First-principles data

| formula | case | theory | remark | harmonic frequency ω [cm⁻¹] |
|---|---|---|---|---|
| pristine m-HfO2(-111) surface | band of the rock of CH3 bonded to Si (the 2nd highest in wavenumber of 3 such; one mode per cell) at the reacting site after the step SiMe2(NMe2)2 → SiMe2(NMe2)* + NMe2*, lateral cell size 1.3 nm² | rev-vdW-DF2 | such values missed their lab check in r2SCAN+rVV10; the product may have lower forms | 727 |